Simulation summary

ScTi4Ir5 (P4/mmm), (101) surface, 8.7 Å film by DFT (PBEsol) → work function 4.0 eV
TiTaSn (I4/mmm, no. 139), (001) surface plane, 21.9-Å-thick slab by rVV10 → work function 4.3 eV
Au5Cu, (010) film, about 8 Å thick ({11-20} on the underlying hexagonal axes), with Ag for the outermost Au by optPBE-vdW → work function 4.5 eV
ScZrTi2P2 (I4mm), (100) surface, 3.7 Å film by N12 → work function 3.2 eV
NiAu4Ag (P4/mmm, no. 123), (101) surface plane, 11.1-Å-thick slab by HSEsol → work function 5.0 eV
BaAg2Ge2 (I4/mmm, no. 139), (100) surface plane, 9.1-Å-thick slab by r2SCAN meta-GGA → work function 3.6 eV
Mg5Rh6Sn (Cmmm, no. 65), (010) surface plane, 19.7-Å-thick slab by rev-vdW-DF2 → work function 4.5 eV
Sc4PdZnGa2, (11-20) surface slab, approximately 9 Å thick, {110} in cubic notation, with tin replacing the outermost gallium by HSE12s (remark: doubtful: this k-mesh is coarse for a metal) → work function 4.1 eV
CoNi2Al2 (R-3m, no. 166), (10-11) surface plane, 9.1-Å-thick slab by HSE12s (remark: doubtful) → work function 4.1 eV
V5Au (Cmmm, no. 65), (100) surface plane, 6.5-Å-thick slab by HISS → work function 4.8 eV
Ru2ZnO6 (P4_2/mnm, no. 136), (001) surface plane, 9.1-Å-thick slab by HSE06 hybrid DFT → work function 5.7 eV
Mg2AuSn (P4/mmm, no. 123), (110) surface plane, 11.5-Å-thick slab by r²SCAN+rVV10 → work function 4.1 eV
La2Rh2Au (Cmmm, no. 65), (110) surface plane, 11.4-Å-thick slab by MGGAC → work function 2.6 eV
HfPd2Sn, (110) film, about 9 Å thick by HSEsol → work function 4.3 eV
MgZn2-type YRu2, (10-10) surface plane, 13.5-Å-thick slab by MS1 → work function 3.0 eV
Y2IrNiAl (Imm2), (100) surface, 4.1 Å film by DFT (PBEsol) → work function 3.3 eV